At the DFT-PBEsol level, CdSnS2 (space group C2/m) (+2.4% biaxial strain in the (001) plane, other dimensions held) shows an energy difference ΔE with respect to the unstrained lattice of 12.01 meV/atom and an average in-plane stress (tensile positive) of 3.469 GPa. At the DFT-PBEsol level, Ag2HgGeSe2Te2 (space group Fmm2, No. 42) (under uniaxial strain of -1.5% in the [100] direction) shows an energy difference ΔE with respect to the unstrained lattice of 0.684 meV/atom and a longitudinal stress in uniaxial tension (+) or compression (−) of -0.517 GPa. According to DFT-PBEsol, Ba2ZrTiN4 (space group P4mm, No. 99) (under biaxial strain of +1.2% in the (001) plane) has an energy difference ΔE with respect to the unstrained lattice of 3.081 meV/atom and an average in-plane stress (tensile positive) of 2.553 GPa. At the DFT-PBEsol level, LiCaRuGa3 (space group R3m, No. 160) (under biaxial strain of -1.5% in the (0001) plane) (remark: doubtful: two programs disagree under PBEsol) shows an energy difference ΔE with respect to the unstrained lattice of 3.629 meV/atom. At the DFT-PBEsol level, Sc2GaAlN4 (space group P4/mmm, No. 123) (+2.4% biaxial strain in (001), no Poisson relaxation) shows an energy difference ΔE with respect to the unstrained lattice of 17.07 meV/atom and an average in-plane stress (tensile positive) of 10.85 GPa. According to PET-OMat-S (machine-learned potential), GaAlN2 (space group R3m, No. 160) (under uniaxial strain of -0.5% in the [11-20] direction) has an energy difference ΔE with respect to the unstrained lattice of 0.233 meV/atom and a longitudinal stress in uniaxial tension (+) or compression (−) of -1.424 GPa. At the r²SCAN+rVV10 level, NiPdAg2O4 (space group P2/m) (-1% biaxial strain in the (001) plane) shows an energy difference ΔE with respect to the unstrained lattice of 1.409 meV/atom and an average in-plane stress (tensile positive) of -1.832 GPa. According to DFT-PBEsol, rock-salt MgSe (space group Fm-3m, No. 225) (under biaxial strain of -3% in the (001) plane) has an energy difference ΔE with respect to the unstrained lattice of 19.89 meV/atom and an average in-plane stress (tensile positive) of -5.262 GPa. At the DFT-PBEsol level, K2NaH2F (space group Cm) (+1.2% biaxial strain in the (001) plane) shows an energy difference ΔE with respect to the unstrained lattice of 0.740 meV/atom and an average in-plane stress (tensile positive) of 0.533 GPa. At the WC level, LaY2LuO6 (space group P3m1, No. 156) (under biaxial strain of -1.5% in the (0001) plane) shows an energy difference ΔE with respect to the unstrained lattice of 5.460 meV/atom and an average in-plane stress (tensile positive) of -4.287 GPa. According to DFT (r2SCAN), alpha-cristobalite SiO2 (under biaxial strain of -1% in the (100) plane) has an energy difference ΔE with respect to the unstrained lattice of 0.774 meV/atom and an average in-plane stress (tensile positive) of -0.441 GPa. According to r²SCAN+D3(BJ), In2Ga6Se7S (space group P3m1) (+1% biaxial strain in the (0001) plane) has an energy difference ΔE with respect to the unstrained lattice of 1.768 meV/atom and an average in-plane stress (tensile positive) of 1.098 GPa. At the DFT (r2SCAN) level, CdZn2SSe2 (space group Cm, No. 8) (under uniaxial strain of +2% in the [100] direction) shows an energy difference ΔE with respect to the unstrained lattice of 2.488 meV/atom and a longitudinal stress in uniaxial tension (+) or compression (−) of 1.709 GPa. At the DFT (r2SCAN) level, Y2LuAlO6 (space group R-3, No. 148) (under biaxial strain of -2% in the (10-10) plane) shows an energy difference ΔE with respect to the unstrained lattice of 8.877 meV/atom and an average in-plane stress (tensile positive) of -5.996 GPa. At the DFT (LDA) level, Cs2GeF2Cl4 (space group I4/mmm, No. 139) (under biaxial strain of +2% in the (001) plane) shows an energy difference ΔE with respect to the unstrained lattice of 1.474 meV/atom and an average in-plane stress (tensile positive) of 0.428 GPa. According to CHGNet 0.3.0+D3(BJ) (machine-learned potential), In3AlS6 (space group Cm) (+2.4% shear strain between [100] and [010]) (remark: doubtful: the cells may differ in a second way, such as a distortion that only some of them made, so their differences needn't come from the stated change) has an energy difference ΔE with respect to the unstrained lattice of -0.025 meV/atom and a shear stress of 0.154 GPa.